Computed values

LAK run on BaN3Cl [P21/m] finished: effective mass of electrons = 0.98 mₑ
PBEsol run on Sr₂PbZr₃F₁₈ [Immm] finished: volume = 21.7 Å³/atom
LDA run on K₂CdSn [Cmcm], neutral tin monovacancy, 32 atoms per supercell (remark: doubtful) finished: M_tot per cell = 0.000 Bohr magnetons
HSE06 run on CsBiSTe [R3m], neutral tellurium monovacancy, 28-atom simulation cell, with respect to the elemental phases (remark: doubtful: it includes the strain energy of another functional's geometry) finished: defect formation enthalpy ΔHf = 1.74 eV
HISS run on MgNiO₃(0001) surface [R3̄], 18.0-Å-thick slab (remark: doubtful: the cell may not be fully relaxed) finished: ionization potential = 9.27 eV
PBEsol run on Mn₂Ni [Pnma] (remark: doubtful) finished: unit cell dimension a = 4.971 angstrom, lattice parameter b = 3.473 angstrom, lattice parameter c = 7.489 angstrom
r2SCAN run on Co2Pd2Ni5, (100) film, about 10 Å thick (on the ordered crystal's own axes), with Fe for the outermost Co finished: total magnetic moment per atom = 1.05 μB/atom
PET-OMat-S (machine-learned potential) run on Fe₂Pt₅Ni₃ [P4/mmm] finished: compression modulus = 158 GPa